Calculated properties

CaCu4P2 (P42/mnm), electrons | r2SCAN + SOC (remark: The undoped crystal's own electrons and holes change the coefficient by 10 μV/K or more up to 10²¹ per cm³ at 300 K, up to 10²¹ at 600 K and up to 10²¹ at 900 K, and the second set's often at heavier doping and lower temperature too. Those values hang on the overlap, and on giving electrons and holes the same relaxation time. r2SCAN can close a real gap) | thermoelectric power at 300 K and a carrier density of 1e+18 cm⁻³ -5 μV K⁻¹ | thermoelectric power at 300 K and a carrier density of 1e+19 cm⁻³ -5 μV K⁻¹ | thermoelectric power at 300 K and a carrier density of 1e+20 cm⁻³ -4 μV K⁻¹ | thermoelectric power at 300 K and a carrier density of 1e+21 cm⁻³ -4 μV K⁻¹
alpha-PtO2 (P-3m1), electrons | r2SCAN + SOC | thermoelectric power at 300 K and a carrier density of 1e+18 cm⁻³ -652 μV K⁻¹ | thermoelectric power at 300 K and a carrier density of 1e+19 cm⁻³ -454 μV K⁻¹ | thermoelectric power at 300 K and a carrier density of 1e+20 cm⁻³ -260 μV K⁻¹ | thermoelectric power at 300 K and a carrier density of 1e+21 cm⁻³ -102 μV K⁻¹